* Be$_2$ZnHgS$_4$ (space group P$\bar{4}$2m, tetragonal): PET-OMat-S (machine-learned potential) compression modulus 74 GPa